Computed values

Formula & Space group & Method & net magnetic moment μ [μ_B/atom] \\
\hline
weberite-type Gd3NbO7 & No. 20 & PBEsol & 1.91 \\